| crystal | space group | case | theory | remark | result |
|---|---|---|---|---|---|
| ordered Y₂Hf₀.₅Zr₀.₅N₃ | #12 | - | LDA | - | DOS within ~0.4 eV of EF 0.193 states/eV per atom |
| Au3NbSeTe3 | R3m | - | PBEsol | without LO-TO splitting | highest optical phonon frequency at Γ 269 cm-1 |
| Sr₂LuFeO₆ | #225 | - | WC | not the ground state | maximum atom-resolved spin moment 2.311 μB |
| filled β-cristobalite-type CsTaN₂ | #227 | - | PBEsol | doubtful | hole eff. mass (directional harmonic avg.) 0.483 mₑ |
| NiCu | Pm-3m | - | AM05 | - | volume 10.8 Å3/atom |
| C15 TiCo₂ | - | biaxial ε∥ = +2%, (110) plane | r²SCAN | - | DOS within ~0.2 eV of EF 1.388 states/eV per atom; strain energy 12.27 meV atom⁻¹; average of the two in-plane principal stresses (tension taken as positive) 7.872 GPa |
| K4BeP2 | R-3m | - | r²SCAN | - | mean high-frequency relative permittivity 3.979; long-wavelength refractive index n∞ averaged over polarisation directions 1.995 |
| Sn₂Pb₃Se₂Te₃ | #160 | uniaxial strain ε = -0.8% along [11̄00] | r²SCAN | - | volume 31.5 Å3/atom |